Simulation summary

DFT-r2SCAN run on AuPt₃Sb₈ (R3̄) finished: states at Fermi level with spin-orbit coupling = 0.32 per eV per atom
r²SCAN+rVV10 run on NaI₂ (C2/c) finished: interband ε2 (0.5 eV) = 0.06, interband ε2 (0.75 eV) = 0.02, interband ε2 (1 eV) = 0.01, interband ε2 (1.25 eV) = 0.01, interband ε2 (1.5 eV) = 0.05, interband ε2 (2 eV) = 0.16